Calculated properties

Q: What does HSE06 on r²SCAN geometries give for a Zn atom (bonded to 4 O at 2.00 to 2.07 Å) in amorphous In-Ga-Zn-O (In:Ga:Zn = 1:1:4) (non-defective cell, melt-quench realization 1) (remark: such values missed their lab check; a learned potential made the glass)?
A: The ⁶⁷Zn NMR quadrupolar coupling parameter C_Q is 16.5 MHz.

Task: estimate the scalar-relativistic PBE0 result for a pair of neutral Na and Tc atoms in vacuum (lowest electronic state found, relative to the separated-atom limit) (remark: not checked against measurements).
Answer: V(r = 1.1 Å) 55.01 eV, V(r = 1.2 Å) 36.68 eV, V(r = 1.3 Å) 24.31 eV, V(r = 1.4 Å) 15.98 eV, V(r = 1.5 Å) 10.71 eV and V(r = 1.6 Å) 7.400 eV

Q: What does optB88-vdW//r²SCAN+rVV10 give for MoCl5 adsorbed on a full inhibitor layer of butylphosphonic acid (bound by BuPO3H2 → PC4H10O3* + ½ H2; 5.6 per nm²), less one molecule per cell, on bare TiN(100) surface (lateral cell area: 1.78 nm²) (remark: not checked against measurements; the adsorbed precursor is ionized, so this holds only at about one per cell)?
A: The ΔE_ads for the molecularly adsorbed state (negative = stable) is -1.60 eV.

Q: What does rev-vdW-DF2//r²SCAN+rVV10 give for the reaction CH3* + H* → CH4(g) (recombinative desorption) at two neighbouring top atoms (Ge-CH3 and Ge-H) on otherwise H-covered Si(111) (1.15 nm² cell) (remark: not checked against measurements; a state with two lone dangling bonds may have a lower, spin-polarized form)?
A: The reaction energy to the separated products is 1.37 eV, the ΔEr to the adsorbed product state, prior to desorption is 1.02 eV and the energy needed to release the adsorbed product into the gas phase is 0.35 eV.

Q: What does LAK on r²SCAN geometries give for an O atom (bonded to 3 In; 3.09 Å from the defect) at an O vacancy holding two H (charge 0; as two H on metals; the missing O was bonded to 4 In; nearest metals In at 2.0 Å, In at 2.1 Å, In at 2.9 Å, In at 3.2 Å and In at 3.6 Å) in In2O3 in the amorphous state (remark: such values missed their lab check; a learned potential made the glass; the structure isn't a minimum in HSE06)?
A: The NQCC C_Q for ¹⁷O is 4.72 MHz.

Task: estimate the RPBE//r²SCAN+rVV10 result for the reaction HfCl4 → HfCl3* + Cl* (dissociative adsorption) on bare Ir(111) (1.02 nm² cell) (remark: not checked against measurements).
Answer: ΔE_ads before reaction (negative if bound) 0.09 eV and reaction energy relative to the separated reactants 0.27 eV

Q: What does RPBE give for a substitutional silver impurity at the aluminum site in L12 Al3Sc (remark: not checked against measurements)?
A: The lowest principal value of the force dipole tensor (positive when it dilates the crystal) is 0.5 eV, the intermediate eigenvalue of the elastic dipole tensor (positive for lattice expansion) is 1.9 eV and the largest principal value of the elastic dipole tensor (positive for lattice expansion) is 1.9 eV.

Q: What does DFT-PBEsol give for a lone Pt ad-atom on Ta(110) (unreacted adsorbed state) (remark: the same calculation in r2SCAN+rVV10 missed its lab check; the program warned about an electronic state)?
A: The E_bind vs. free atom (> 0 if bound) is 7.66 eV.

Q: What does ωB97M-V/C-PCM//B3LYP-D4 give for the aqueous cleavage of the Si-O bond of Si(NH2)3-OSiH3 (a cluster model of silicon oxynitride) by water (helped by H3PO4) (3 further explicit waters, etchant at 1 mol/L, associative path) (remark: this method missed its lab check)?
A: The ΔGRC relative to isolated reactants (T = 25 °C) is -5.0 kJ/mol, the Gibbs free energy change at 25 °C from the separated reactants to transition state 1 (Si-O bond-forming step) is 26.2 kJ/mol, the ΔG(INT1, adduct) at 25 °C relative to separated reactants is 15.3 kJ/mol, the relative Gibbs energy of TS2 (hydrogen transfer, 25 °C, separated reactants as zero) is 18.6 kJ/mol, the free energy of intermediate 2 (an adduct) with respect to the isolated reactants at 25 °C is 23.7 kJ/mol and the free energy of adduct intermediate IM3 with respect to the isolated reactants at 25 °C is -43.2 kJ/mol.

Task: estimate the ωB97X-D3(BJ) result for gaseous SbOCl2⁺ (singlet, rearranged, cation of: dichlorooxoantimony).
Answer: zero-point energy 0.144 eV

Task: estimate the ωB97M-V//ωB97X-D3(BJ) result for the gas-phase dissociation Mo(iPrCp)2H2 → Mo(iPrCp)H2 + iPrCp (remark: not checked against measurements).
Answer: bond cleavage energy at 0 K 4.95 eV

Task: estimate the PBE0-D3(BJ) on r²SCAN+rVV10 geometries result for one triplet O2 molecule in amorphous SiO2 (low density) (at the minimum-energy site of one simulation cell, centre 3.13 Å from the closest atom of the guest-free glass, closest contact O···O = 3.13 Å) (remark: not checked against measurements; the glass is a bond-switching model; the search can miss sites where the gas takes an electron or reacts).
Answer: solution energy (relative to the free gas, negative if bound) -0.21 eV

Task: estimate the r²SCAN+rVV10 result for the reaction N-Zr(NMe2)3* + NH3 → N-Zr(NH2)(NMe2)2* + HNMe2 (co-reactant's ligand exchange; following N-H* + Zr(NMe2)4 → N-Zr(NMe2)3* + HNMe2; the grafted Zr is bonded to one NH and one NH2 of the surface) on β-Si3N4(0001) with 6.0 NH2 and 6.0 NH per nm² (1.50 nm² cell) (remark: not checked against measurements).
Answer: ΔE_ads before reaction (negative if bound) -0.70 eV, ΔE_rxn from the separated reactants to the separated products 0.22 eV, reaction energy for the lowest-energy site found, between separated reactants and separated products -0.03 eV, reaction energy to the adsorbed product state, referenced to the separated reactants, before desorption -0.46 eV and energy needed to release the adsorbed product into the gas phase 0.68 eV

Q: What does scalar-relativistic CCSD(T) give for an isolated pair of neutral H and Si atoms (lowest electronic state found, relative to the separate atoms) (remark: not checked against measurements)?
A: The V(r = 0.25 Å) is 233.4 eV, the V(r = 0.3 Å) is 163.1 eV, the V(r = 0.35 Å) is 120.2 eV, the V(r = 0.4 Å) is 91.98 eV, the V(r = 0.45 Å) is 71.93 eV and the V(r = 0.5 Å) is 56.75 eV.

Q: What does DFT-r2SCAN give for an O atom (of a hydroxyl; neighbours In at 2.13 Å (which has 6 O), Zn at 2.29 Å (5 O), In at 2.35 Å (6 O); H at 1.002 Å; 1.0 Å from the defect) at interstitial H (charge -1; as a hydroxyl; nearest metals Ga at 2.4 Å, Zn at 2.6 Å, Ga at 2.6 Å, In at 2.7 Å and In at 2.9 Å) in amorphous InGaZnO4 (cooled at 3 K/ps) (remark: such values missed their lab check; a learned potential made the glass; metals trap two of the electrons, and in HSE06 such forms are almost never as stable as charge +1; includes a lasting rearrangement of the glass)?
A: The NQCC C_Q for ¹⁷O is -3.09 MHz and the electric-field-gradient (EFG) asymmetry η is 0.23.

Task: estimate the HSE06 on r²SCAN geometries result for a Zn atom (neighbours O at 1.90, 2.01, 2.02 and 2.05 Å; H at 1.71 Å; nearest metal Zn at 2.88 Å; 1.71 Å from the defect) at an O vacancy holding two H (charge +1; as two H on metals; the missing O was bonded to 2 In and 1 Ga; nearest metals Ga at 1.7 Å, In at 2.1 Å, Zn at 3.1 Å, In at 3.3 Å and Zn at 3.3 Å) in amorphous In-Ga-Zn-O (In:Ga:Zn = 5:1:6) (remark: a learned potential made the glass; the structure isn't a minimum in HSE06; this form is never the stable one in HSE06).
Answer: local s spin magnetization inside the PAW sphere -0.013 electrons, spin-up minus spin-down p occupancy of the atom's PAW sphere 0.009 electrons and atomic d spin population ρd within the PAW radius 0.083 electrons

Q: What does DFT-r2SCAN give for an O atom (bonded to 1 In, 2 Ga and 1 Zn; 2.89 Å from the defect) at an O vacancy (charge 0; the missing O was bonded to 1 Ga and 2 Zn; nearest metals Zn at 1.6 Å, Ga at 1.6 Å, Zn at 2.2 Å, Zn at 2.6 Å and Ga at 3.3 Å) in amorphous In-Ga-Zn-O (In:Ga:Zn = 1:3:6) (remark: such values missed their lab check; a learned potential made the glass)?
A: The NQCC C_Q for ¹⁷O is 3.67 MHz and the electric-field-gradient (EFG) asymmetry η is 0.79.

Task: estimate the scalar-relativistic ωB97M-V result for a pair of neutral Kr and Hf atoms in vacuum (CM-frame energies, classical scattering off the repulsive wall of the lowest electronic state found) (remark: not checked against measurements).
Answer: elastic momentum-transfer cross section Qm at 100 eV 5.14 Å², elastic momentum-transfer cross section Qm at 300 eV 3.20 Å², elastic momentum-transfer cross section Qm at 1000 eV 1.77 Å² and elastic momentum-transfer cross section Qm at 3000 eV 0.983 Å²

Task: estimate the rev-vdW-DF2//r²SCAN+rVV10 result for the reaction H* + H* → H2(g) (recombinative desorption; both atoms leave one Si atom) with both atoms from the first of two neighbouring top atoms that aren't dimerised (SiH-H and SiH-H) on hydrogen-covered silicon (001) 2×1 surface (2.36 nm² slab cell) (remark: not checked against measurements; includes a rearrangement after desorption).
Answer: energy needed to release the adsorbed product into the gas phase -0.21 eV

Q: What does rev-vdW-DF2 give for MoO2(CH3C(O)CC(CH3)O)(acac) adsorbed on Mo(110) (acac: acetylacetonate) (remark: close to its periodic image, so may depend on the cell's size)?
A: The net Bader charge of the adsorbate is -4.46 e, the work function shift on adsorption at 1 adsorbate per 1.75 nm² is -0.76 eV and the largest harmonic frequency of the adsorbed species is 3079 1/cm.

Q: What does optB88-vdW//PBE0-D3(BJ) give for the gas-phase reaction cyclo[CH(SiCl3)CHCHCHCH] → cyclo[C(SiCl2)CHCHCHCH] + HCl (remark: the same calculation in ωB97M-V missed its lab check on main-group barriers; the saddle lies below the separated products)?
A: The ΔH‡(298 K), single step is 262.0 kJ/mol.

Task: estimate the one-shot HSE06 on r²SCAN+rVV10 orbitals and geometries result for the 10-cation-layer free-standing (11-20) slab of hexagonal wurtzite GaN (P63mc) (equilibrium in-plane lattice, per-area values based on the as-cut area, adsorbate-free) (remark: not checked against measurements; the k-mesh can miss a band edge).
Answer: EA (bulk band edge, mean of both faces) 3.48 eV

Task: estimate the scalar-relativistic r²SCAN result for a pair of neutral Be and Rh atoms in vacuum (unrestricted formalism, lowest electronic state obtained).
Answer: number of excess majority-spin electrons at a distance of 0.4 Å 1, number of excess majority-spin electrons at a distance of 0.45 Å 1, number of excess majority-spin electrons at a distance of 0.5 Å 1, number of excess majority-spin electrons at a distance of 0.6 Å 1, number of excess majority-spin electrons at a distance of 0.7 Å 1 and number of excess majority-spin electrons at a distance of 0.8 Å 1

Q: What does r²SCAN + defect scattering theory give for a substitutional platinum impurity at the silicon site in titanium silicide (TiSi) (Pnma) (remark: not checked against measurements; only the initial slope, as a whole at.% may add far less)?
A: The Tr(Δρ0)/(3c) (c → 0) is 134 μΩ cm per at.%, the a-axis residual resistivity per atomic percent in the dilute limit is 140 μΩ cm per at.%, the b-axis residual resistivity per atomic percent in the dilute limit is 138 μΩ cm per at.% and the Δρ0,c per at.% in the dilute limit is 124 μΩ cm per at.%.

Task: estimate the PBEsol at r²SCAN's lattice result for the niobium–nitrogen complex (Nb_Hf–N_i) in monoclinic HfO2 (charge +4, C1 symmetry, local vibrational mode: the 2nd highest of 2) (remark: its lab check passed, but had no case like this; may lie within the host's longitudinal optical band).
Answer: harmonic frequency 848 1/cm

Task: estimate the HSE06 on r²SCAN geometries result for a Ga atom (bonded to 4 O; 3.21 Å from the defect) at an O vacancy (charge +2; the missing O was bonded to 4 Ga; nearest metals Ga at 1.9 Å, Ga at 2.1 Å, Ga at 2.4 Å, Ga at 2.6 Å and Ga at 3.1 Å) in amorphous Ga2O3 (remark: such values missed their lab check; a learned potential made the glass).
Answer: ⁷¹Ga quadrupole coupling C_Q (eQV_zz/h) 13.4 MHz

Q: What does optB88-vdW//rev-vdW-DF2 give for Ta(CH3O)5 adsorbed on the Si-terminated TaSi2(10-12) surface (remark: the same calculation in rev-vdW-DF2 missed its lab check on binding energies)?
A: The adsorption Gibbs free energy ΔG_ads(T, p) at T = 200 °C and p = 10 Pa, harmonic approximation is -0.02 eV, the adsorption Gibbs free energy ΔG_ads(T, p) at T = 300 °C and p = 10 Pa, harmonic approximation is 0.34 eV and the adsorption Gibbs free energy ΔG_ads(T, p) at T = 400 °C and p = 10 Pa, harmonic approximation is 0.69 eV.

Task: estimate the transition-state theory on r²SCAN+rVV10 result for the reaction Si-O + H2 → Si-H + H-O of one molecule with one Si-O bond in glassy phosphosilicate network of composition Si32P4O74 with 0.125 P atoms per Si (at one Si–O–Si linkage of 156°, 1.63 Å breaking bond selected for a low-energy final state, target Si bonded to 4 O, leaving O to 2 Si) (remark: not checked against measurements; the glass is a bond-switching model; no tunnelling or back reaction).
Answer: log10 of the frequency factor in s⁻¹ at 25 °C, zero-point term included 12.9, log₁₀ k (k in s⁻¹, from the reactant complex, 400 °C) -4.5, base-10 logarithm of the per-bond reaction rate in s⁻¹ under equilibrium with the gas phase (p = 1 bar, T = 400 °C) -12.9, log10 of the frequency factor in s⁻¹ at 400 °C, zero-point term included 12.6, log₁₀ k (k in s⁻¹, from the reactant complex, 900 °C) 2.6 and base-10 logarithm of the per-bond reaction rate in s⁻¹ under equilibrium with the gas phase (p = 1 bar, T = 900 °C) -4.6

Q: What does r²SCAN+rVV10 give for wz-AlN:B,Y with 4.17% B and 4.17% Y as percentages of all cation sites (zero pressure, one Al44B2Y2N48 SQS, single-domain state) (remark: not checked against measurements)?
A: The C11 is 382 GPa, the C12 is 141 GPa, the C13 is 116 GPa, the C33 is 366 GPa and the C44 is 113 GPa.

Task: estimate the r²SCAN on r²SCAN+rVV10 geometries result for a surface Zn atom (bonded to 3 O, and to C of the adsorbate; 1.0 Å below the adsorbate-free surface's top heavy atom) beside reacted InMe3 (split into C2H6In (on O) and CH3 (on Zn)) on hydroxylated wurtzite ZnO(0001), with 5.6 bridging OH per nm² (coverage 0.92 per nm²) (remark: the slab has an unscreened polarization field; other products may be lower).
Answer: Zn Bader charge (ground state) 1.10 e and Zn Bader charge (core-hole state, incl. hole charge) 1.67 e

Task: estimate the DFT-r2SCAN result for the nitrogen–vacancy complex (N_O–V_O) in sinoite (Si2N2O) (charge +1, Cs symmetry, atom: the defect's N, with 2 Si as neighbours) (remark: the structure may be metastable in r2SCAN).
Answer: Einstein frequency along the stiffest axis (all other atoms fixed) 1216 1/cm, second-highest vibrational wavenumber from the single-atom partial Hessian (all other atoms frozen) 438 1/cm and ν̃_E (softest axis, all other atoms fixed) 295 1/cm

Q: What does transition-state theory on optB88-vdW//r²SCAN+rVV10 give for bis(ethylcyclopentadienyl)ruthenium adsorbed on a full inhibitor layer of hexanethiol (bound by HexSH → C6H13S* + ½ H2; 6.1 per nm²), less one molecule per cell, on bare Cu(111) (1.48 nm² cell) (remark: not checked against measurements; with estimated vibrations)?
A: The kB T² d ln k_des/dT for molecular desorption at 250 °C is 0.74 eV, the decadic logarithm of the molecular desorption rate constant in s⁻¹ at 150 °C is 9.4, the decadic logarithm of the molecular desorption rate constant in s⁻¹ at 250 °C is 11.1 and the decadic logarithm of the molecular desorption rate constant in s⁻¹ at 350 °C is 12.2.